Task: estimate the r2SCAN ΔSCF on r2SCAN+rVV10 geometries result for a surface Al atom (bonded to 3 O, and to Cl of the adsorbate; 0.5 Å above the adsorbate-free surface's top heavy atom) beside reacted Cl2 (split into Cl (on O) and Cl (on Al)) on clean α-Al₂O₃(0001) slab (coverage 0.73 × 10¹⁴ cm⁻²) (remark: its lab check passed, but had no case like this; its calibration, in a metal, may not carry over; other products may be lower).
Answer: core-level Al 2p3/2 binding energy (from the vacuum level of the adsorbate-free surface, calibrated to one measured line) 77.77 eV